Simulation summary

crystal & space group & case & method & remark & result \\
\hline
3C-SiC & - & scandium-for-silicon substitution, charge -1 & HSE06 (partly with r2SCAN force constants) + T-matrix & not checked against measurements; the defect's scattering is probably a little low; a weak resonance can come from the cell's size; from a small supercell, whose images affect the defect strongly & resonant frequency of phonon–defect scattering 5.9 THz \\
bare Ru(0001) & - & C atom (in C6H6N; bonded to H and 2 C, and to Ru of the surface; C-C 1.43 to 1.44 Å, C-surface Ru 2.17 Å; one of 3 alike) of the adsorbed product of the step aniline → NHPh* + H* (aniline dissociates at a bond to H), coverage 0.99 per nm² & r2SCAN on r2SCAN+rVV10 geometries & the product may have lower forms & C Bader charge (ground state) -0.11 e; Q$_{Bader}$ of C (final state, incl. core-hole charge) -1.23 e; adsorbate's uptake of Bader electrons in response to core ionisation (overstates the charge transfer) 0.83; CLS_max − CLS_min for C 1s over like atoms (initial state) 0.10 eV \\
the gas-phase dissociative ionization e⁻ + (CF3)2C=CH2 → CF3CCH2⁺ + CF3 + 2 e⁻ & - & parent molecule: hexafluoroisobutene & r2SCAN-D4//ωB97X-D3(BJ) & - & thermodynamic threshold energy at 0 K 13.46 eV \\
aqueous conversion of [Fe(C6H4O2)(H2O)4] (octahedral, quintet, ligand bound by 2 phenolic O) to [Fe(C6H4O2)(H2O)3] (trigonal bipyramidal, quintet, ligand bound by 2 phenolic O) & - & balanced by liquid water; ligand, in any protonation state: catecholate & r2SCAN-D4/SMD//B3LYP-D4 with no outer waters & not checked against measurements & standard Gibbs energy change at 25 °C 6.0 kJ/mol \\
amorphous InGaZnO4 & - & Ga atom (bonded to 4 O; 2.75 Å from the defect) at an O vacancy (charge +2; the missing O was bonded to 2 In, 1 Ga and 1 Zn; nearest metals Zn at 2.5 Å, In at 2.5 Å, Ga at 2.7 Å, In at 2.8 Å and Zn at 3.1 Å) & LAK on r2SCAN geometries & such values missed their lab check; a learned potential made the glass & ⁷¹Ga quadrupolar coupling constant C_Q -15.1 MHz \\
the gas-phase reaction InMe2(NEt2) → InMe2(NHEt) + C2H4 & - & - & ωB97M-V//PBE0-D3(BJ) & not checked against measurements & ΔH(298 K) of reaction 73.3 kJ/mol; reaction free energy at 298 K and 1 bar 22 kJ/mol; reaction free energy at 500 K and 1 bar -15 kJ/mol; reaction free energy at 700 K and 1 bar -51 kJ/mol \\
isolated neutral Na–S atom pair & - & lowest electronic state found, head-on collision, by centre-of-mass energy & scalar-relativistic Hartree-Fock & not checked against measurements & r$_{min}$ at 1000 eV 0.3732 Å; r$_{min}$ at 3000 eV 0.2288 Å \\
gaseous GeF4⁺ & - & doublet, cation of: germanium tetrafluoride & ωB97X-D3(BJ) & - & Ge Hirshfeld charge 1.00 e; lowest Hirshfeld (stockholder) charge at any one fluorine centre -0.08 e; most positive fluorine Hirshfeld atomic charge 0.08 e; Hirshfeld atomic spin population of germanium 0.00; lowest Hirshfeld spin population on a single F atom 0.00; highest fluorine atomic spin population (Hirshfeld) 0.51 \\
HCl/Cu(111) & - & - & RPBE//rev-vdW-DF2 & the same calculation in rev-vdW-DF2 missed its lab check & E$_{ads}$ (negative if bound) 0.05 eV \\
amorphous InGaZnO_x (In/Ga/Zn molar ratio 5/1/6) & - & In atom (bonded to 5 O; 3.52 Å from the defect) at an O vacancy holding one H (charge -1; as H on metal; the missing O was bonded to 1 In, 1 Ga and 1 Zn; nearest metals Ga at 1.6 Å, In at 2.2 Å, Zn at 2.9 Å, In at 3.3 Å and In at 3.5 Å) & r2SCAN meta-GGA & not checked against measurements; a learned potential made the glass; it may ionize in a larger cell; metals trap two of the electrons, and in HSE06 such forms are almost never as stable as charge +1; without the cell's charged background, about 0.2 eV higher per unit of positive charge; with the core hole its sign may differ & initial-state contribution to the In 1s binding energy shift from the average over In atoms in the defect-free film -0.01 eV; initial-state ΔBE(In 1s) vs. the same atom without the defect 0.04 eV \\
ferroelectric LiTaO3 & R3c & Ge on Li's site & r2SCAN with HSE06 band edges & a further charge may be stable & most positive stable charge state 3 e; minimum stable charge q$_{min}$ 1 e \\
bare RuAl(110) & - & C atom (in C2H5S; bonded to 2 H, C and S) of reacted EtSH (split into C2H5S (on Ru) and H (on Ru)), coverage 1.00 per nm² & r2SCAN+rVV10 & other products may be lower & min. C-H bond distance 1.09 Å; length of the longest carbon–hydrogen bond 1.10 Å; bond length d(C-C) 1.51 Å; bonded C–S distance 1.85 Å; vertical position with respect to the top non-H surface atom prior to adsorption 3.1 Å \\
amorphous ternary oxide containing indium and zinc in a mole ratio of 1 to 3 & - & In atom (neighbours O at 2.07, 2.14, 2.15, 2.18 and 2.28 Å; H at 2.30 Å; nearest metal Zn at 2.97 Å; 2.3 Å from the defect) at an O vacancy holding two H (charge +1; as two H on metals; the missing O was bonded to 1 In and 3 Zn; nearest metals Zn at 1.9 Å, Zn at 2.1 Å, Zn at 2.2 Å, In at 2.4 Å and Zn at 3.0 Å) & r2SCAN meta-GGA & a learned potential made the glass; the structure isn't a minimum in HSE06; this method's Ga and In couplings were 30 to 70% too small in two measured radicals; the isotropic part lacks core polarization; this form is never the stable one in HSE06 & a$_{iso}$(¹¹⁵In) -22.9 MHz; ¹¹⁵In hyperfine interaction along the principal axis of weakest coupling -18.0 MHz; A$_{mid}$(¹¹⁵In) (hyperfine principal value of intermediate magnitude) -24.9 MHz; principal hyperfine parameter A$_{ii}$ of ¹¹⁵In (largest in magnitude) -25.8 MHz \\
α-Al$_2$O$_3$ & #167 & fluorine-for-oxygen substitution complexed with an aluminum-site vacancy, charge -2, atom: F with 3 Al at 1.87 to 2.09 Å, part of the defect & PBEsol ΔSCF on r2SCAN geometries & such values missed their lab check, which had only other elements & F 1s core-level binding energy shift relative to substitutional F on the O site in charge state +1 -1.34 eV \\
the gas-phase reaction BCl2(NH2) → BCl2 + NH2 & - & - & a collision-limit estimate on ωB97M-V//PBE0-D3(BJ) & not checked against measurements & upper bound on log10(k∞/s⁻¹) at 200 °C -44.5; upper bound on log10(k∞/s⁻¹) at 300 °C -33.5; upper bound on log10(k∞/s⁻¹) at 400 °C -25.7 \\
tetragonal TiSrO$_3$ & #140 & strontium-site vacancy, charge -1, spin 1/2, about C1 symmetry, nucleus: O with 2 Ti at 1.88 to 2.07 Å and 2 Sr at 2.65 to 2.71 Å, 2.74 Å from the atom with the most spin, mean of 2 alike & r2SCAN on HSE06 geometries & this charge is never the stable one; some of the distortion may be the host's own; the sign means little, as η is near 1 & C$_Q$(¹⁷O) -0.97 MHz \\
gas-phase reaction GeHFCl⁻ → GeHCl⁻ + F & - & - & ωB97M-V//ωB97X-D3(BJ) & not checked against measurements & E$_{diss}$ at 0 K 5.39 eV \\
free-standing ZrO$_2$ slab (parent phase: polar orthorhombic Pca21, orientation: (011), cation layers: 8) & - & polar axis c, with 3 NH3 taken up on each face per 38 Å² cell & r2SCAN+rVV10 & not checked against measurements; it may have no barrier to the lower form; only metastable & avg. O bond length (O CN = 3, negative polar face) 2.10 Å; mean QTAIM charge of O coordinated by 3 cations at the negative-polarization surface -1.30 e; average bond length of OH coordinated to 2 cations on the negatively polarized surface 2.20 Å; average net Bader charge of 2-fold cation-coordinated OH at the negative polar surface -0.72 e \\
amorphous InGaZnO_x (In/Ga/Zn molar ratio 1/3/2) & - & Ga atom (bonded to 4 O; 3.69 Å from the defect) at interstitial H (charge +1; as a hydroxyl; nearest metals Zn at 2.2 Å, Zn at 2.4 Å, Ga at 2.4 Å, Zn at 2.5 Å and Zn at 2.5 Å) & HSE06 on r2SCAN geometries & such values missed their lab check; a learned potential made the glass & ⁷¹Ga quadrupolar coupling constant C_Q 16.7 MHz \\
polar orthorhombic (Pca21) ZrO2 with Gd on 6.25% of the cation sites and compensating vacancies on 1.56% of the O sites & - & (001) film at -3% biaxial strain, one quasi-random Zr30Gd2O63 cell, uniform polarization reversal with the polar and spacer layers swapping roles & HSE06 on r2SCAN+rVV10 geometries & not checked against measurements & ferroelectric switching barrier 25.5 meV per formula unit \\
gaseous SnEt2Cl & - & name: chlorodiethyltin & binary-encounter-Bethe (BEB) theory on Hartree-Fock orbitals with an ωB97M-V threshold & not checked against measurements & electron-impact ionization rate constant (Maxwellian EEDF, T$_e$ = 2 eV) 6.7e-16 m³/s; electron-impact ionization rate constant (Maxwellian EEDF, T$_e$ = 3 eV) 4.5e-15 m³/s; electron-impact ionization rate constant (Maxwellian EEDF, T$_e$ = 5 eV) 2.7e-14 m³/s; electron-impact ionization rate constant (Maxwellian EEDF, T$_e$ = 10 eV) 1.3e-13 m³/s \\
Ag & #225 & boron displaced off-center from the silver lattice site & r2SCAN meta-GGA & - & defect relaxation volume (216-site supercell) -1.1 Å³; d$_{min}$(defect–Ag) 2.20 Å; off-centre displacement of the B defect atom from its site 1.40 Å; Bader net charge of the boron atom forming the defect -0.06 e \\
a-Si$_3$N$_4$ with an areal density of 4.3 per nm² for NH$_2$ and 4.3 per nm² for NH & - & reaction Ru(tmm)(CO)3 → Ru(tmm)(CO)2* + CO (Ru(tmm)(CO)3 = tricarbonyl(trimethylenemethane)ruthenium) at a full inhibitor layer of CF3COOH (bound by CF3COOH + NH2* → C2O2F3* + NH3; 3.4 per nm²), less one molecule per cell,, 1.16 nm² cell, gas at 10 Pa & transition-state theory on ωB97M-V//r2SCAN+rVV10 & not checked against measurements; an unconfirmed saddle; its edge-sharing tetrahedra may be unusually reactive; one patch of a glass that a learned potential made; the slab has a lower form; with estimated vibrations & Arrhenius E$_a$ of the reaction from the adsorbed state at 250 °C 1.67 eV; log10 k$_{fwd}$ (k$_{fwd}$ in s⁻¹, adsorbed reactant) at 250 °C -2.6; lg(k$_{rev}$/s⁻¹), T = 250 °C 6.2; log10 of the reaction probability per impingement at T = 250 °C -13.7 \\
gaseous SiH2(NHMe2) & - & name: (dimethylamine)dihydridosilicon & ωB97M-V without VV10//ωB97X-D3(BJ) & not checked against measurements & mean static electronic polarizability volume α′ 11.3 Å³ \\